Computed values

- SiH3N(CH3)2 adsorbed on Si-terminated CoSi2(111) precovered with 4.0 cyclopentadienyl (Cp) per nm², 1.49 nm² of surface per periodic cell: RPBE//rev-vdW-DF2 (remark: the layer has a lower arrangement that the search missed; a rough estimate, and no saddle) penetration barrier through the adlayer, relative to the gas-phase molecule 2.03 eV
- Mo(N(CH3)2)4 adsorbed on Mo(321) precovered with 3.0 N(CH3)2 per nm², 1.67 nm² of surface per periodic cell: optB88-vdW//rev-vdW-DF2 (remark: a rough estimate, and no saddle) penetration barrier through the adlayer, relative to the gas-phase molecule 0.91 eV
- MoO2Br2 on Si-terminated tetragonal MoSi2(112) in the presence of preadsorbed iodine (5.6 × 10¹⁴ atoms/cm²), 1.24 nm² of surface per periodic cell: RPBE//rev-vdW-DF2 (remark: the search may have missed a lower arrangement of the layer; a rough estimate, and no saddle) penetration barrier through the adlayer, relative to the gas-phase molecule 2.29 eV
- Si2H6 adsorbed on Ru(0001) precovered with 3.1 Me-amd per nm², 1.59 nm² cell, Me-amd: N,N'-dimethylacetamidinate: rev-vdW-DF2 (remark: a rough estimate, and no saddle) penetration barrier through the adlayer, relative to the gas-phase molecule 0.32 eV